DFT results

With rev-vdW-DF2, we obtain for CH$_3$CO(ads) → CH$_2$CO(ads) + H(ads) on Si-terminated IrSi(011) (axes b < a < c) a d$_{TS}$(C-H), breaking bond of 1.65 Å, a ν$_{imag}$ of the transition state (magnitude, slab frozen) of 731 cm^-1, a total net Bader charge of the adsorbed species in the TS geometry of -0.73 e and a ΔZPE‡ (forward) of -0.17 eV.